Computed values

* reduced-density amorphous InGaZnO₄ (ρ = 5.24 g cm⁻³), O atom (neighbours Ga at 1.82 Å (which has 3 O), Zn at 1.89 Å (4 O), Zn at 1.94 Å (4 O); 2.87 Å from the defect) at interstitial H (charge -1; as H on metal; nearest metals Ga at 1.6 Å, Zn at 3.1 Å, Zn at 3.2 Å, Ga at 3.2 Å and Zn at 3.3 Å): HSE06 ΔSCF on r²SCAN geometries (remark: not checked against measurements; a learned potential made the glass; usually not the lowest form at this charge; without the cell's charged background, about 0.2 eV higher per unit of positive charge) O 1s core-level shift (CLS) from the mean O binding energy in the pristine film -0.69 eV
* wurtzite ZnO, vacancy–S complex (V(O)–S(O)), charge +2, atom: O with 4 Zn at 1.90 to 2.07 Å, 3.2 Å from the defect: HSE06 ΔSCF on r²SCAN geometries (remark: such values missed their lab check) O 1s core-electron binding energy shift (ΔCEBE) relative to the pristine lattice 1.01 eV
* amorphous Al2O3 on amorphous InGaZn4O7, O atom (bonded to 1 H at 0.97 Å and 3 Al at 1.91 to 1.98 Å; bonded to the added H; 1.8 Å into the amorphous Al2O3 from the interface) at interstitial H (charge +1; 1.1 Å into the amorphous Al2O3 from the interface) in a stack: r²SCAN ΔSCF on HSE06 geometries (remark: atoms' shifts narrowly missed their lab check; one small model of the interface) ΔE_B(O 1s) relative to the same atom in the defect-free system 3.20 eV
* amorphous In-Ga oxide (In:Ga = 3:1), O atom (of a hydroxyl; neighbours In at 2.17 Å (which has 6 O), Ga at 2.17 Å (6 O), In at 2.34 Å (5 O); H at 0.979 Å; 0.98 Å from the defect) at an O vacancy holding two H (charge +2; as one H on metal and a hydroxyl; the missing O was bonded to 3 In; nearest metals In at 1.8 Å, In at 2.2 Å, In at 2.3 Å, In at 3.7 Å and In at 3.7 Å): HSE06 ΔSCF on r²SCAN geometries (remark: a learned potential made the glass; without the cell's charged background, about 0.2 eV higher per unit of positive charge) O 1s core-level shift (CLS) from the mean O binding energy in the pristine film 1.49 eV